mBJ gives ferroelectric LiTaO3 (R3c) (+1.5% uniaxial strain along [0001]) a calculated band-gap energy of 5.1 eV. As measured, unstrained LiTaO3 (R3c) has a band gap of 4.7 eV.
DFT-HSE06 predicts that BaSbO3 (R-3) has a formation energy per atom of -2.0 eV/atom.